Relaxed structures from a DFT study of Cu on Al's site at the P core of the 30° Shockley partial in AlP (F-43m)

They can include metastable forms and reference structures, such as a clean host or a free molecule. Learned potentials proposed many of the starting structures, and made any amorphous part.

The defect in the dipole's cell (Al287CuP288, charge -1, net moment 1 μB), relaxed in r2SCAN:
576
Lattice="20.7067 -18.9869 0.9243 19.6401 18.9869 -0.847 0 0 15.4947" pbc="T T T"
P 12.066 9.081 -0.362
Al 27.743 9.875 -0.308
P 16.601 5.922 -0.199
P 23.323 5.912 -0.172
Al 18.842 6.702 -0.168
Al 25.552 6.7 -0.227
P 18.815 9.071 -0.182
P 25.52 9.068 -0.23
Al 14.318 9.864 -0.246
Al 21.053 9.856 -0.178
P 14.345 12.24 -0.222
Al 23.284 13.011 -0.173
Al 23.391 3.542 -0.116
Al 16.666 3.555 -0.134
P 21.052 12.223 -0.143
Al 16.595 13.028 -0.149
P 16.66 15.4 -0.062
P 23.3 15.372 -0.098
Al 14.685 0.404 0.032
Al 21.278 0.383 0.025
Al 18.912 16.205 -0.04
P 12.525 -0.435 0.114
Al 25.948 -2.762 0.217
Al 12.54 -2.807 0.263
P 28.295 -6.709 0.372
Al 10.352 -6.059 0.447
P 30.561 -3.473 0.361
Al 30.54 -5.869 0.459
P 10.381 -3.734 0.453
P 8.099 -6.759 0.567
Al 5.877 -2.809 0.663
Al 32.832 -2.722 0.793
P 5.993 -0.475 0.868
P 39.81 -0.407 1.03
Al 3.847 0.389 0.961
Al 37.593 0.394 1.09
P 33.004 -0.366 1.178
P 4.116 2.755 1.181
Al 6.417 3.466 1.308
Al 33.315 3.616 1.416
P 6.434 5.873 1.35
P 9.178 -0.514 1.546
P 33.352 5.98 1.454
Al 8.68 6.674 1.511
P 11.03 2.729 1.617
P 31.088 2.921 1.57
P 13.218 5.922 1.649
Al 28.885 6.762 1.597
P 28.869 9.121 1.613
Al 10.94 9.896 1.554
Al 13.262 3.548 1.722
P 26.675 5.925 1.704
Al 15.464 6.706 1.725
P 15.45 9.079 1.702
Al 24.405 9.858 1.715
P 24.399 12.224 1.747
P 29.004 -0.42 1.848
P 17.797 2.76 1.824
P 24.512 2.755 1.825
Al 20.032 3.544 1.835
Al 26.734 3.552 1.759
P 19.967 5.914 1.776
Al 22.202 6.7 1.765
P 22.173 9.069 1.755
Al 17.695 9.864 1.754
P 17.709 12.236 1.789
Al 19.95 13.028 1.805
Al 11.303 0.386 1.949
Al 24.646 0.386 1.934
P 20.001 15.399 1.889
Al 22.24 16.205 1.868
P 15.716 -0.397 2.023
P 22.422 -0.409 1.966
Al 17.937 0.394 1.978
P 18.097 -16.216 2.13
Al 20.335 -15.423 2.097
P 20.326 -3.562 2.101
Al 15.842 -2.766 2.127
Al 22.562 -2.776 2.106
P 20.396 -13.048 2.17
Al 22.641 -12.265 2.184
Al 15.94 -12.236 2.225
P 15.942 -9.867 2.247
P 22.659 -9.888 2.206
Al 18.175 -9.086 2.205
P 18.151 -6.715 2.186
P 24.894 -6.729 2.218
Al 20.386 -5.932 2.171
P 13.625 -3.565 2.221
P 27.095 -3.561 2.191
Al 29.336 -2.734 2.228
Al 31.063 0.645 2.169
Al 24.905 -9.105 2.25
Al 13.67 -5.936 2.263
Al 27.138 -5.932 2.285
Al 9.184 -2.812 2.274
P 29.409 -9.917 2.385
Al 11.467 -9.101 2.374
P 11.45 -6.74 2.403
P 31.668 -6.698 2.426
Al 6.983 -5.964 2.515
Al 33.928 -5.937 2.629
P 6.987 -3.61 2.564
Cu 7.266 0.394 2.603
P 33.982 -3.564 2.714
Al 36.253 -2.78 2.806
P 2.747 -0.411 2.883
Al 0.545 0.4 2.927
P 36.465 -0.413 3.004
Al 34.245 0.365 3.102
P 7.596 2.634 3.223
P 34.393 2.758 3.318
Al 32.24 6.749 3.411
Al 9.802 3.465 3.492
Al 30.033 3.68 3.542
P 9.832 5.867 3.471
P 29.994 6.03 3.528
P 12.07 9.086 3.513
Al 12.066 6.698 3.565
Al 25.556 6.712 3.644
P 25.527 9.081 3.642
Al 14.319 9.872 3.629
Al 27.752 9.891 3.563
P 14.405 2.757 3.697
P 27.855 2.758 3.686
Al 16.652 3.542 3.744
P 16.596 5.914 3.676
P 23.328 5.917 3.7
Al 18.839 6.701 3.707
P 18.819 9.073 3.692
Al 21.058 9.865 3.696
P 14.339 12.249 3.654
P 21.069 12.237 3.729
Al 16.589 13.032 3.728
Al 23.304 13.038 3.696
Al 27.964 0.37 3.819
P 21.164 2.754 3.78
Al 23.39 3.546 3.754
P 16.643 15.403 3.82
P 23.361 15.411 3.772
Al 18.893 16.206 3.836
P 19.083 -0.405 3.908
P 25.74 -0.408 3.901
Al 14.516 0.395 3.92
Al 21.301 0.386 3.891
P 21.441 -16.213 4.027
Al 23.701 -15.433 4.04
Al 19.2 -2.773 4.029
P 12.255 -0.4 4.02
Al 16.977 -15.425 4.079
P 23.76 -13.053 4.121
P 17.042 -13.045 4.148
Al 19.277 -12.256 4.113
P 19.291 -9.88 4.139
Al 21.531 -9.096 4.138
P 21.513 -6.722 4.116
Al 17.03 -5.932 4.124
Al 23.756 -5.939 4.141
P 16.975 -3.563 4.059
P 23.699 -3.568 4.064
Al 12.471 -2.763 4.137
Al 25.939 -2.769 4.097
Al 26.016 -12.274 4.185
P 26.039 -9.89 4.198
Al 14.826 -9.089 4.195
P 14.804 -6.722 4.183
P 28.299 -6.702 4.245
P 30.573 -3.461 4.231
P 12.601 -9.881 4.279
Al 28.287 -9.093 4.297
Al 10.296 -5.894 4.315
Al 30.545 -5.862 4.331
P 10.234 -3.487 4.308
P 8.093 -6.732 4.439
Al 5.948 -2.716 4.525
P 6.207 -0.351 4.568
Al 32.867 -2.749 4.656
Al 3.974 0.387 4.786
Al 31.126 0.645 4.763
P 39.747 -0.406 4.913
Al 37.535 0.397 4.98
P 4.133 2.766 5.041
P 33.194 -0.427 5.072
Al 6.42 3.528 5.076
P 6.434 5.915 5.203
Al 33.339 3.621 5.281
P 33.361 5.984 5.33
Al 8.687 6.686 5.368
Al 10.942 9.902 5.426
P 10.991 2.694 5.512
P 31.13 2.902 5.455
P 13.207 5.903 5.527
Al 28.88 6.77 5.478
P 28.867 9.127 5.486
Al 13.243 3.523 5.608
Al 26.725 3.555 5.61
P 19.97 5.914 5.648
P 26.671 5.928 5.574
Al 15.456 6.697 5.599
Al 22.204 6.7 5.637
P 15.447 9.072 5.574
P 22.172 9.069 5.628
Al 17.693 9.861 5.626
Al 24.405 9.857 5.588
P 24.393 12.223 5.623
P 17.802 2.759 5.694
P 24.505 2.756 5.695
Al 20.037 3.544 5.707
P 17.711 12.234 5.658
Al 19.952 13.03 5.672
Al 22.244 16.215 5.719
P 15.729 -0.403 5.827
P 22.402 -0.412 5.849
P 29.183 -0.356 5.753
Al 17.947 0.392 5.818
Al 24.618 0.386 5.818
P 20.006 15.402 5.752
P 18.08 -16.214 6.004
Al 20.321 -15.419 5.968
P 20.391 -13.044 6.044
Al 20.385 -5.933 6.048
P 13.626 -3.575 6.047
P 20.323 -3.563 5.981
Al 15.842 -2.771 5.981
Al 22.557 -2.778 5.983
Al 11.217 0.379 6.046
Al 22.636 -12.256 6.053
Al 15.946 -12.233 6.099
P 15.944 -9.865 6.126
P 22.659 -9.88 6.078
Al 18.176 -9.085 6.081
Al 24.907 -9.096 6.123
P 18.15 -6.715 6.065
P 24.902 -6.718 6.091
Al 13.673 -5.944 6.117
P 27.12 -3.539 6.062
Al 29.366 -2.697 6.102
Al 11.466 -9.104 6.212
P 11.45 -6.743 6.199
Al 27.148 -5.916 6.158
P 29.412 -9.908 6.256
P 31.667 -6.694 6.3
Al 6.973 -5.966 6.391
Al 9.187 -2.876 6.382
Al 33.925 -5.934 6.512
P 6.963 -3.604 6.455
P 33.972 -3.56 6.612
Al 36.24 -2.773 6.692
P 2.759 -0.395 6.684
Al 7.081 0.414 6.656
Al 0.55 0.404 6.761
P 36.428 -0.403 6.919
Al 34.208 0.416 7.038
P 9.186 -0.571 7.063
P 7.505 2.746 7.064
P 34.397 2.788 7.204
P 9.812 5.869 7.343
Al 32.234 6.759 7.281
Al 9.795 3.475 7.37
Al 30.011 3.635 7.391
P 30 5.998 7.391
Al 12.059 6.694 7.438
P 12.067 9.083 7.386
Al 27.741 9.879 7.435
P 16.602 5.923 7.549
Al 25.553 6.701 7.52
P 25.52 9.07 7.516
Al 14.319 9.865 7.501
P 14.346 12.241 7.525
Al 27.986 0.415 7.637
P 14.432 2.759 7.568
P 27.826 2.78 7.55
Al 23.391 3.543 7.631
Al 16.667 3.555 7.614
P 23.323 5.912 7.575
Al 18.843 6.704 7.579
P 18.817 9.074 7.566
Al 21.055 9.861 7.569
P 21.056 12.231 7.604
Al 16.596 13.029 7.598
Al 23.288 13.023 7.571
P 23.308 15.391 7.645
P 25.766 -0.4 7.748
P 21.161 2.752 7.656
P 16.659 15.401 7.686
Al 18.91 16.207 7.706
P 19.049 -0.402 7.786
Al 14.684 0.402 7.776
Al 21.278 0.383 7.772
P 21.441 -16.209 7.891
Al 23.697 -15.419 7.892
P 16.957 -3.557 7.932
P 23.707 -3.563 7.935
Al 19.187 -2.771 7.903
P 12.522 -0.442 7.854
Al 16.984 -15.417 7.961
P 17.045 -13.04 8.024
P 23.757 -13.044 7.988
Al 19.279 -12.253 7.989
P 19.295 -9.878 8.014
Al 21.534 -9.094 8.013
P 21.517 -6.721 7.99
Al 17.02 -5.928 7.998
Al 23.759 -5.935 8.014
Al 12.547 -2.816 8.006
Al 25.948 -2.762 7.964
Al 26.013 -12.271 8.053
P 26.037 -9.888 8.072
Al 14.816 -9.084 8.069
P 14.788 -6.714 8.058
P 28.296 -6.704 8.119
P 30.561 -3.471 8.109
P 12.582 -9.858 8.151
Al 28.286 -9.094 8.17
Al 10.356 -6.071 8.184
Al 30.541 -5.866 8.207
P 10.387 -3.747 8.178
P 8.096 -6.752 8.305
Al 5.882 -2.782 8.414
Al 32.833 -2.72 8.542
P 5.933 -0.403 8.551
Al 3.774 0.424 8.675
P 39.804 -0.405 8.781
Al 37.588 0.395 8.841
P 33.006 -0.365 8.928
P 4.088 2.782 8.919
Al 6.368 3.545 8.985
P 6.421 5.921 9.085
Al 33.316 3.617 9.164
P 33.352 5.981 9.201
P 9.244 -0.588 9.341
P 31.088 2.921 9.317
Al 8.682 6.683 9.25
Al 28.885 6.761 9.342
Al 10.942 9.898 9.301
P 11.029 2.716 9.358
P 13.216 5.918 9.396
P 15.449 9.078 9.45
P 28.869 9.12 9.355
Al 13.267 3.545 9.47
Al 26.734 3.551 9.506
P 19.968 5.914 9.523
P 26.675 5.925 9.45
Al 15.463 6.705 9.473
Al 22.203 6.7 9.512
P 22.172 9.07 9.502
Al 17.694 9.864 9.501
Al 24.405 9.857 9.461
P 17.71 12.237 9.536
P 24.397 12.225 9.491
P 29.005 -0.419 9.596
P 17.798 2.759 9.572
P 24.512 2.755 9.572
Al 20.034 3.544 9.582
Al 19.951 13.029 9.551
P 20.002 15.401 9.636
Al 22.241 16.206 9.611
P 22.422 -0.41 9.712
Al 11.351 0.383 9.712
Al 17.939 0.393 9.723
Al 24.646 0.385 9.681
Al 20.33 -15.419 9.842
P 20.325 -3.562 9.848
P 15.718 -0.399 9.766
P 18.094 -16.215 9.878
P 20.394 -13.044 9.919
Al 22.638 -12.259 9.93
P 18.15 -6.715 9.933
Al 20.386 -5.933 9.919
P 27.095 -3.559 9.939
Al 15.846 -2.768 9.873
Al 22.561 -2.777 9.853
Al 31.064 0.645 9.918
Al 15.941 -12.236 9.973
P 15.942 -9.867 9.995
P 22.657 -9.884 9.954
Al 18.175 -9.086 9.953
Al 24.903 -9.1 9.999
P 24.893 -6.725 9.967
Al 13.673 -5.942 10.008
Al 27.138 -5.93 10.033
P 13.63 -3.571 9.965
Al 9.219 -2.893 10.033
Al 29.336 -2.733 9.976
P 29.409 -9.911 10.132
Al 11.468 -9.107 10.118
P 11.453 -6.746 10.144
P 31.668 -6.696 10.174
Al 6.982 -5.974 10.257
P 6.994 -3.612 10.303
Al 33.929 -5.936 10.377
Al 7.236 0.394 10.369
P 33.983 -3.563 10.462
Al 36.253 -2.78 10.555
P 2.749 -0.407 10.627
Al 0.54 0.401 10.678
P 36.467 -0.412 10.757
Al 34.247 0.366 10.853
P 7.544 2.713 10.91
P 34.394 2.759 11.067
Al 9.825 3.458 11.235
P 9.819 5.856 11.215
Al 32.239 6.75 11.159
Al 30.033 3.68 11.289
P 29.993 6.031 11.275
Al 12.062 6.69 11.313
P 12.066 9.08 11.26
Al 27.752 9.883 11.306
P 14.407 2.754 11.445
P 27.855 2.758 11.434
P 16.595 5.913 11.424
P 23.327 5.915 11.446
Al 25.556 6.71 11.391
P 18.818 9.072 11.439
P 25.527 9.079 11.388
Al 14.316 9.869 11.376
Al 21.057 9.862 11.443
P 14.338 12.247 11.401
Al 23.303 13.028 11.446
P 21.164 2.754 11.527
Al 16.655 3.542 11.491
Al 23.39 3.545 11.501
Al 18.839 6.7 11.454
P 21.067 12.235 11.477
Al 16.589 13.03 11.475
P 23.357 15.403 11.518
P 25.74 -0.408 11.649
Al 21.301 0.386 11.638
Al 27.964 0.37 11.567
P 16.645 15.403 11.567
Al 18.895 16.204 11.585
P 19.084 -0.406 11.654
Al 14.535 0.392 11.671
P 21.435 -16.212 11.775
Al 16.978 -15.424 11.829
Al 23.687 -15.42 11.789
P 16.975 -3.563 11.807
P 23.698 -3.569 11.813
Al 19.2 -2.774 11.777
Al 25.939 -2.769 11.845
P 12.28 -0.41 11.774
P 17.042 -13.045 11.897
P 23.755 -13.046 11.871
Al 19.277 -12.256 11.864
Al 26.008 -12.266 11.94
P 19.291 -9.88 11.889
P 26.037 -9.885 11.949
Al 14.826 -9.089 11.943
Al 21.531 -9.096 11.889
P 14.803 -6.723 11.932
P 21.512 -6.722 11.865
Al 17.03 -5.932 11.872
Al 23.756 -5.94 11.891
Al 12.487 -2.775 11.887
P 12.6 -9.88 12.028
Al 28.287 -9.092 12.047
P 28.299 -6.702 11.993
P 30.573 -3.461 11.978
Al 10.306 -5.918 12.066
Al 30.545 -5.862 12.079
P 10.256 -3.517 12.067
P 8.095 -6.742 12.179
Al 5.958 -2.79 12.29
Al 32.867 -2.749 12.404
P 6.225 -0.419 12.388
Al 3.968 0.385 12.528
Al 31.126 0.645 12.512
P 39.758 -0.407 12.67
Al 37.542 0.396 12.732
P 33.193 -0.426 12.821
P 4.125 2.757 12.785
Al 6.393 3.522 12.86
P 6.433 5.905 12.949
Al 33.338 3.622 13.029
P 33.36 5.985 13.079
Al 8.686 6.679 13.122
P 31.129 2.903 13.203
Al 28.88 6.769 13.226
P 28.866 9.126 13.234
Al 10.941 9.898 13.174
P 10.987 2.689 13.258
P 13.204 5.901 13.274
P 26.671 5.928 13.321
Al 15.454 6.696 13.346
P 15.445 9.071 13.321
Al 24.403 9.85 13.336
P 17.803 2.759 13.442
P 24.504 2.756 13.443
Al 13.243 3.522 13.354
Al 26.725 3.555 13.357
P 19.969 5.912 13.395
Al 22.204 6.697 13.384
P 22.171 9.066 13.375
Al 17.692 9.86 13.373
P 17.711 12.233 13.406
P 24.392 12.214 13.371
Al 19.952 13.027 13.421
P 29.182 -0.356 13.501
Al 20.037 3.543 13.454
P 20.009 15.4 13.499
Al 22.25 16.207 13.474
P 15.736 -0.404 13.58
P 22.401 -0.412 13.597
Al 17.952 0.392 13.567
Al 24.618 0.386 13.566
Al 20.324 -15.421 13.723
P 20.322 -3.563 13.729
Al 15.845 -2.772 13.731
Al 22.557 -2.778 13.731
P 18.083 -16.215 13.754
P 20.392 -13.046 13.794
Al 22.637 -12.258 13.81
Al 15.946 -12.233 13.848
P 22.66 -9.882 13.829
Al 18.175 -9.085 13.83
P 18.149 -6.714 13.813
P 24.902 -6.722 13.842
Al 20.384 -5.933 13.796
P 13.629 -3.576 13.803
P 27.119 -3.54 13.81
Al 29.365 -2.698 13.849
Al 11.233 0.371 13.79
P 15.943 -9.864 13.875
Al 24.908 -9.101 13.879
Al 13.674 -5.944 13.868
Al 27.148 -5.918 13.907
P 29.411 -9.915 14.003
Al 11.466 -9.105 13.964
P 11.451 -6.744 13.959
P 31.666 -6.697 14.047
Al 6.98 -5.996 14.142
Al 9.196 -2.893 14.131
P 6.979 -3.645 14.212
Al 33.925 -5.935 14.26
P 33.972 -3.562 14.358
Al 36.24 -2.774 14.439
P 2.799 -0.406 14.446
Al 0.577 0.397 14.515
Al 7.113 0.381 14.491
P 36.428 -0.404 14.666
P 9.222 -0.591 14.776
Al 34.209 0.415 14.786
P 7.507 2.725 14.815
P 34.398 2.788 14.952
Al 32.233 6.76 15.03
Al 9.796 3.467 15.129
Al 30.01 3.636 15.139
P 9.811 5.863 15.092
P 29.998 6 15.14
Al 12.056 6.692 15.187
P 14.431 2.761 15.315
P 27.825 2.78 15.298
Al 27.985 0.415 15.385
P 21.161 2.752 15.404
P 19.05 -0.402 15.537
P 25.766 -0.4 15.496
P 21.451 -16.216 15.642
Al 16.986 -15.418 15.71
Al 23.711 -15.437 15.664
P 23.764 -13.059 15.74
Al 19.279 -12.254 15.739
P 21.517 -6.721 15.738
Al 17.019 -5.927 15.747
P 16.957 -3.556 15.683
P 23.707 -3.564 15.683
Al 19.186 -2.77 15.652
P 17.045 -13.041 15.772
Al 26.023 -12.297 15.82
P 19.294 -9.879 15.762
P 26.041 -9.907 15.824
Al 14.815 -9.083 15.818
Al 21.534 -9.095 15.762
P 14.787 -6.713 15.809
Al 23.759 -5.936 15.762
P 12.581 -9.858 15.903
Al 28.286 -9.1 15.92
